DFT results

crystal; symmetry; system; theory; result
Y3GaSe2; Immm; at 3 GPa; OFR2; DOS near EF (about ±0.2 eV) 0.216 states/eV per atom
CuLu2O4; I4/mmm, #139; same cell size and shape as La2CuO4; PBEsol; DOS near EF (about ±0.2 eV) 0.107 states/eV per atom
RuCo6Ag3; P3m1; -; r²SCAN; "DOS near EF (about ±0.2 eV) 0.707 states/eV per atom; spin polarization P close to the Fermi level -38.42 %; maximum site-projected spin moment 1.931 μ_B"
γ-magnesium dihydride; Pbcn, #60; [010] axis strained uniaxially by +1.6%; HSE06; CBM effective mass 0.51 m_e